Calculated properties

orthorhombic Hf2TiS6 in No. 71 was studied in DFT (PBE), where its magnetic moment equals 0.0 μB per atom.
Within PBE+U, Gd5Au9Zn3Si4 in P-6 is found to have a magnetic moment of 1.7 μB per atom.